{"formula": "NaAlSe₂", "sg": "I4/mcm", "xc": "B3LYP", "remark": "without LO-TO splitting", "ω_max(Γ) [cm⁻¹]": 405}